{"formula": "Na2La2Se3S", "sg": "Cm", "xc": "PBEsol", "static dielectric constant": 14.7}
{"formula": "Rb₂SrOsO₆", "sg": "Fm3̄m", "case": "at the lattice parameters of K₂SrOsO₆", "xc": "PBEsol", "remark": "without LO-TO splitting", "ω_max(Γ) [cm^-1]": 847}